{"compound": "Al4SiC4", "space_group": "Pmmn", "method": "DFT-LDA", "formation energy [eV per atom]": -0.1}
{"compound": "Cu5Al25TeS39", "space_group": "P1, #1", "method": "r2SCAN+rVV10", "formation energy [eV per atom]": -1.1}
{"compound": "SrLaGaZrO6", "space_group": "P2_1, #4", "method": "HSEsol", "formation energy [eV per atom]": -3.2}
{"compound": "strontium peroxide (SrO2)", "space_group": "Pa-3, #205", "method": "r2SCAN meta-GGA", "formation energy [eV per atom]": -2.0, "expt.": "SrO2 (I4/mmm): formation enthalpy = -633.4 kJ/mol (298 K)"}
{"compound": "Ni2Ir3Zn3", "space_group": "Cmmm, #65", "method": "r2SCAN meta-GGA", "formation energy [eV per atom]": -0.1}
{"compound": "Ti2VPbSnC2", "space_group": "P3m1, #156", "method": "r2SCAN meta-GGA", "formation energy [eV per atom]": -0.5}
{"compound": "anhydrous sodium sulfate (Na2SO4)", "space_group": "P6_222, #180", "method": "r2SCAN+rVV10", "formation energy [eV per atom]": -2.0, "expt.": "Na2SO4 (Fddd): formation enthalpy = -1384.5 kJ/mol (298 K)"}
{"compound": "CaEr3Ir7Si7", "space_group": "P4/nmm, #129", "method": "r2SCAN meta-GGA", "formation energy [eV per atom]": -1.1}
{"compound": "Ba2ZrSe2S2", "space_group": "Pbam", "method": "r2SCAN meta-GGA", "formation energy [eV per atom]": -2.0}
{"compound": "PZT 80/20 (Pb5Zr4TiO15)", "space_group": "Cm, #8", "method": "HSE06 hybrid DFT", "formation energy [eV per atom]": -2.5}
{"compound": "half-Heusler PrNiBi", "method": "r2SCAN+rVV10", "formation energy [eV per atom]": -0.7}
{"compound": "BiRhSn6Ge16O48", "space_group": "P1", "method": "r2SCANh", "formation energy [eV per atom]": -1.7}